DFT results

Within HSE06-D3//r2SCAN+rVV10, ClF3 adsorbed on α-cristobalite SiO2(101) with 4.9 Si-CH3 per nm² (coverage 0.61 per nm², reacted: split into FCl (unbound), CH3F (with CH3 from the surface, unbound) and F (on Si), 2 Cl-F bonds opened) (remark: not checked against measurements; other products may be lower) is found to have a reactive adsorption energy from the gas (negative if exothermic) of -5.03 eV.